| Formula | Space group | System | Method | Remark | Result |
|---|---|---|---|---|---|
| W2Ta5Mo | P4/mmm | - | DFT (PBEsol) | - | reflectivity at 589 nm 48.03 %; extinction coefficient at 589 nm 2.665; refractive index at 193 nm 1.097; extinction coefficient at 193 nm 3.147 |
| trigonal ordered Hf₁.₅Zr₀.₅WSi₃C₆ | P31m | - | r2SCAN meta-GGA | - | reflectivity at 589 nm 31.12 %; refractive index at 589 nm 3.091; extinction coefficient at 589 nm 1.102; refractive index at 193 nm 2.785; extinction coefficient at 193 nm 2.123 |
| orthorhombic CoAg₃Al₄ | C222 | - | TASK | - | reflectivity at 589 nm 66.04 %; refractive index at 589 nm 3.199; extinction coefficient at 589 nm 4.477; refractive index at 193 nm 0.874; extinction coefficient at 193 nm 2.033 |
| Mg4Hf3ZrRh4Ga4 | P-43m | - | MS0 | doubtful: the k-mesh, or the interpolation on it, may be too coarse | reflectivity at 589 nm 41.68 %; refractive index at 589 nm 3.142; extinction coefficient at 589 nm 2.096 |
| rhombohedral MgPtO₃ | R3c | In substitutional on Mg, 1-in-8 replacement | DFT (PBEsol) | doubtful | reflectivity at 589 nm 39.72 %; refractive index at 589 nm 3.924; extinction coefficient at 589 nm 1.340; refractive index at 193 nm 1.324; extinction coefficient at 193 nm 1.054 |
| tetragonal Na₆S₂O₉ | I4/mmm | N substitutional on O (6-fold site), 1-in-18 replacement | DFT (PBEsol) | - | reflectivity at 589 nm 6.063 %; refractive index at 589 nm 1.653; extinction coefficient at 589 nm 0.019; refractive index at 193 nm 1.731; extinction coefficient at 193 nm 0.177 |
| Sc2Pt4Zn3 | C2/m | - | DFT-LDA | - | reflectivity at 589 nm 57.76 %; refractive index at 589 nm 2.887; extinction coefficient at 589 nm 3.497; refractive index at 193 nm 1.354; extinction coefficient at 193 nm 2.165 |
| cubic PtCo₃Al₄ | Im3̄m | - | r2SCAN meta-GGA | - | reflectivity at 589 nm 38.37 %; refractive index at 589 nm 2.728; extinction coefficient at 589 nm 1.952; refractive index at 193 nm 2.281; extinction coefficient at 193 nm 2.016 |
| monoclinic Sr₂Sn₃O₈ | C2/m | - | HSE06+BSE | - | reflectivity at 589 nm 10.37 %; refractive index at 589 nm 1.950 |
| orthorhombic Ni₄Hg₃Ge | Fmmm | - | DFT (PBEsol) | - | reflectivity at 589 nm 47.84 %; refractive index at 589 nm 2.510; extinction coefficient at 589 nm 2.632; refractive index at 193 nm 1.130; extinction coefficient at 193 nm 2.218 |
| monoclinic Ag₅Sn | C2/m | - | DFT (PBEsol) | - | reflectivity at 589 nm 74.65 %; refractive index at 589 nm 1.487; extinction coefficient at 589 nm 4.157; extinction coefficient at 193 nm 1.470 |
| rhombohedral Hf₃Ta₃ZrV₂ | R3 | - | r2SCAN meta-GGA | - | reflectivity at 589 nm 55.74 %; refractive index at 589 nm 2.586; extinction coefficient at 589 nm 3.242; refractive index at 193 nm 1.356; extinction coefficient at 193 nm 2.541 |
| rhombohedral CuAlF₆ | R3̄ | neutral interstitial H atom, 32-atom supercell | DFT (PBEsol) | - | reflectivity at 589 nm 21.27 %; refractive index at 589 nm 1.913; extinction coefficient at 589 nm 1.111; refractive index at 193 nm 1.305; extinction coefficient at 193 nm 0.009 |
| tetragonal Zr₃Fe₂Cu | P4/mmm | - | DFT-LDA | - | reflectivity at 589 nm 58.88 %; refractive index at 589 nm 3.511; extinction coefficient at 589 nm 3.716; refractive index at 193 nm 1.049; extinction coefficient at 193 nm 2.448 |
| monoclinic NbWV₂S₅Te₃ | Pm | - | r2SCAN+D3(BJ) | - | reflectivity at 589 nm 40.13 %; refractive index at 589 nm 3.777; extinction coefficient at 589 nm 1.554; refractive index at 193 nm 1.521; extinction coefficient at 193 nm 1.821 |
| hexagonal Zr₃NiIrPdAl₃ | P6̄ | - | TM | - | reflectivity at 589 nm 61.00 %; refractive index at 589 nm 3.643; extinction coefficient at 589 nm 3.976; refractive index at 193 nm 1.369; extinction coefficient at 193 nm 2.004 |